DFT results

formula; space group; case; theory; remark; common logarithm of the vacancy content per matrix atom that puts half of the S in S–vacancy complexes at 100 °C; common logarithm of the vacancy content per matrix atom that puts half of the S in S–vacancy complexes at 400 °C; common logarithm of the vacancy content per matrix atom that puts half of the S in S–vacancy complexes at 800 °C
cubic RuAl; Pm-3m; bound S–vacancy pair, with the vacancy on the Ru site,; PBEsol on rescaled r2SCAN geometries; not checked against measurements; -47.5; -27.0; -17.4
cubic TiN; Fm-3m; bound S–vacancy pair, with the vacancy on the N site,; PBEsol on rescaled r2SCAN geometries; "not checked against measurements; the small cell strains the interstitial, raising its energy"; -90.8; -50.0; -31.1
tetragonal CuAl2; I4/mcm; bound S–vacancy pair, with the vacancy on the Cu site,; RPBE on rescaled r2SCAN geometries; not checked against measurements; -7.9; -5.1; -3.9